Simulation summary

SbFeO$_2$F$_2$ (C2/c), under biaxial strain of +2% in the (100) plane by HSE -> magnetic moment 0.0 μB per atom